Compound, Space group, Functional, Remark, Lattice constant a [Å], Lattice constant c [Å], Density [g/cm³], Mean distance to the nearest neighbour [Å]
Li₉Mg₂CoO₃, P-3m1, r2SCAN, "doubtful: the run may have ended in a false, metastable or unconverged electronic or spin state", 5.752, 6.796, 1.859, 2.149